First-principles data

HfTi$_{5}$Cr$_{2}$N$_{8}$ [I4/mmm, tetragonal] | PET-OMat-S (machine-learned potential) (remark: not the ground state) | transverse speed of sound in a polycrystal: 4.476 km/s | elastic Debye temperature: 693.6 K
Co4Al3Ga [Im-3m] | PET-OMat-S (machine-learned potential) | transverse speed of sound in a polycrystal: 3.631 km/s | elastic Debye temperature: 530.9 K